* La2Au4ZnGa3 (space group C222), Y substituting for La, 1 in 6: r2SCAN density of states within about 0.4 eV of the Fermi level 0.508 states/eV per atom
* orthorhombic RuRh2NiAl4 intermetallic (space group #38): PBEsol density of states within about 0.4 eV of the Fermi level 0.321 states/eV per atom
* orthorhombic Ti3AgCu4 intermetallic (space group #25), neutral Va_Ag, calculated in a cell of 32 atoms: r2SCAN density of states within about 0.4 eV of the Fermi level 0.797 states/eV per atom
* tetragonal Mg3ZrIr4 intermetallic (space group #123), neutral Mg_Ir, calculated in a cell of 32 atoms: r2SCAN density of states within about 0.4 eV of the Fermi level 0.299 states/eV per atom
* monoclinic Nb6Mo5Rh intermetallic (space group #12): MGGAC density of states within about 0.4 eV of the Fermi level 0.574 states/eV per atom
* cubic radium scandium tungsten oxide (Ra2ScWO6) (space group #225), neutral W_Sc, calculated in a cell of 40 atoms: r2SCAN density of states within about 0.4 eV of the Fermi level 0.272 states/eV per atom
* β1-Cu3Al (space group Fm-3m), Pt substituting for Al, 1 in 8: r2SCAN density of states within about 0.4 eV of the Fermi level 0.256 states/eV per atom
* A15 AuTi3, Ir_Au, 1 out of 8: HSE06 density of states within about 0.4 eV of the Fermi level 0.730 states/eV per atom
* trigonal CNTiW (space group #143), vanadium incorporated on the titanium sublattice (site 3 of 3), 1 out of 9: BEEF-vdW density of states within about 0.4 eV of the Fermi level 0.343 states/eV per atom
* monoclinic Ti4TaRu3Cu2 intermetallic (space group #8), neutral Ta_Ti (site 4 of 4), calculated in a cell of 30 atoms: r2SCAN density of states within about 0.4 eV of the Fermi level 0.596 states/eV per atom
* cubic LaPo (lanthanum polonide) (space group #225), neutral Va_Po, calculated in a cell of 32 atoms: PBEsol density of states within about 0.4 eV of the Fermi level 0.807 states/eV per atom
* Pt4SSe5Te2 (space group P3m1): LDA density of states within about 0.4 eV of the Fermi level 0.330 states/eV per atom
* trigonal Se3TeTiZr (space group #156), neutral Va_Te, calculated in a cell of 54 atoms: vdW-DF2 density of states within about 0.4 eV of the Fermi level 0.421 states/eV per atom
* orthorhombic LaIrIn4 intermetallic (space group #51), neutral Va_La, calculated in a cell of 24 atoms: r2SCAN (remark: doubtful: the average over energy may be far from the value at the Fermi level itself, and can even change the other way) density of states within about 0.4 eV of the Fermi level 0.288 states/eV per atom
* trigonal hafnium tantalum selenide (Hf4TaSe10) (space group #164), neutral Va_Se (site 2 of 5), calculated in a cell of 45 atoms: r2SCAN+D3(BJ) density of states within about 0.4 eV of the Fermi level 0.326 states/eV per atom
* cubic magnesium platinum arsenide (MgPtAs) (space group #216): r2SCAN+SOC density of states within about 0.4 eV of the Fermi level 0.409 states/eV per atom
* hexagonal niobium molybdenum nitride (Nb3MoN4) (space group #187), C_N (next to 6 Nb), 1 out of 16: r2SCAN+SOC density of states within about 0.4 eV of the Fermi level 0.321 states/eV per atom
* triclinic C2Ge5Si5 (space group #1), neutral Va_Ge (site 2 of 5), calculated in a cell of 48 atoms: HSE06 density of states within about 0.4 eV of the Fermi level 0.123 states/eV per atom
* rhombohedral strontium ruthenium rhodium oxide (Sr2RuRhO6) (space group #148), neutral Va_O, calculated in a cell of 30 atoms: PBEsol (remark: doubtful: the moment doesn't fit the electron count, so bands are partly filled on this k-mesh) density of states within about 0.4 eV of the Fermi level 0.486 states/eV per atom, spin polarisation near the Fermi level 0.28 %, net spin moment of the cell 8.128 μB, largest spin moment on one atom 1.340 μB
* tetragonal HfNi6Sn intermetallic (space group #123), Bi_Sn, 1 out of 4: PBEsol (remark: doubtful: the average over energy may be far from the value at the Fermi level itself, and can even change the other way) density of states within about 0.4 eV of the Fermi level 0.468 states/eV per atom
* corundum-type vanadium sesquioxide, Zr_V, 1 out of 16: HSE06 density of states within about 0.4 eV of the Fermi level 0.005 states/eV per atom, net spin moment of the cell 31 μB, largest spin moment on one atom 1.957 μB
* rhombohedral Nb2Cr3Co intermetallic (space group #166), Cu_Co, 1 out of 4: HSE06 density of states within about 0.4 eV of the Fermi level 0.768 states/eV per atom
* tetragonal scandium rhodium phosphide (Sc2Rh5P2) (space group #123), neutral Rh_i, calculated in a cell of 36 atoms: r2SCAN density of states within about 0.4 eV of the Fermi level 0.429 states/eV per atom
* orthorhombic Ir2Ni intermetallic (space group #62): r2SCAN+SOC density of states within about 0.4 eV of the Fermi level 1.255 states/eV per atom
* B2 PdAl (space group Pm-3m), Nb substituting for Al, 1 in 16: r2SCAN+D3(BJ)-ATM density of states within about 0.4 eV of the Fermi level 0.412 states/eV per atom
* hexagonal N2SiSnTi4 (space group #187): optB88-vdW density of states within about 0.4 eV of the Fermi level 0.585 states/eV per atom
* Ca2Ru2BC (space group P4mm): r2SCAN density of states within about 0.4 eV of the Fermi level 0.620 states/eV per atom, shear modulus (Hill average) 31.60 GPa, Young's modulus (Hill average) 72.04 GPa, energy of mixing from CaRuB and CaRuC in the P4/nmm structure -4.209 meV/atom, longitudinal speed of sound in a polycrystal 4.211 km/s, transverse speed of sound in a polycrystal 2.725 km/s
* rhombohedral magnesium titanium tantalum nitride (Mg3TiTa3N8) (space group #166), neutral Ta_Mg, calculated in a cell of 30 atoms: HSE06 (remark: doubtful: the average over energy may be far from the value at the Fermi level itself, and can even change the other way) density of states within about 0.4 eV of the Fermi level 0.178 states/eV per atom
* orthorhombic Ta5Si3 (pentatantalum trisilicide) (space group #69), Au_Ta (site 1 of 3), 1 out of 20: HSE06 density of states within about 0.4 eV of the Fermi level 0.318 states/eV per atom
* Rb2KPdF6 (space group I4/m), neutral Rb vacancy, 30-atom cell: HSE03 density of states within about 0.4 eV of the Fermi level 0.290 states/eV per atom
* Ba2Pt3Zn6 (space group P31m), neutral H interstitial, 33-atom cell: LDA density of states within about 0.4 eV of the Fermi level 0.362 states/eV per atom
* monoclinic Ag2IrCu21 intermetallic (space group #10): HSE06 density of states within about 0.4 eV of the Fermi level 0.247 states/eV per atom, energy of mixing from AgCu7 and IrCu7 in the Pmmm structure 6.126 meV/atom